* I41/amd HfSiO4(100) on Immm Sr2PdO3(101): r2SCAN+rVV10 with HSE06 band edges valence-band edge of HfSiO4 above that of Sr2PdO3 -3.01 eV, conduction-band edge of HfSiO4 above that of Sr2PdO3 2.25 eV
* largely disordered La3Ir on amorphous ZrO2 with 7 O/nm² between them: r²SCAN (remark: a learned potential made the glass) workfunction of the detached gate metal 2.800 eV
* 1L-HfS2 in contact with ZrC (100): r2SCAN+rVV10 unrelaxed W_sep 0.648 J m⁻², interface distance d 2.983 angstrom, work function Φ of the contact 3.966 eV, vacuum level shift on adding the 2D layer 1.088 eV
* a-Sc0.6Tm0.4O1.09N0.27 gate dielectric on GaN: dielectric-dependent PBE0 (remark: a learned potential made the glass; 4f levels left out) computed insulator band gap 4.366 eV
* substitutional Al on the Si site at the Er3Si5(0001)/Si(111) interface, 1.3×10¹⁴ per cm²: r²SCAN (remark: the reference site may not be converged; an idealized interface; this method failed its lab check) dopant segregation energy (interface minus Si bulk) -0.94 eV, impurity segregation energy (interface minus bulk Er3Si5) 0.05 eV, energy to move the dopant from the silicon interior to the Er3Si5 interior -0.99 eV
* largely disordered LaRu on amorphous HfO2 with 7 O/nm² between them: r²SCAN (remark: a learned potential made the glass) workfunction of the detached gate metal 2.718 eV
* interface of InxAl1−xAs (x = 0.625) with AlAs1−xSbx (x = 0.5) (substrate: InP(001)): HSE06+SOC conduction-band edge of AlAs0.5Sb0.5 above that of In0.625Al0.375As 0.573 eV, valence-band edge of In0.625Al0.375As above that of AlAs0.5Sb0.5 -0.156 eV, computed bandgap of In0.625Al0.375As 1.149 eV, computed bandgap of AlAs0.5Sb0.5 1.566 eV
* interface of β-AlxIn1−xGaO3 (x = 0.5) with β-AlxIn1−xGaO3 (x = 0.75) (substrate: β-Ga2O3(001)): a dielectric-dependent hybrid+SOC conduction-band edge of β-Al0.75In0.25GaO3 above that of β-Al0.5In0.5GaO3 0.484 eV, computed bandgap of β-Al0.5In0.5GaO3 4.815 eV, computed bandgap of β-Al0.75In0.25GaO3 5.496 eV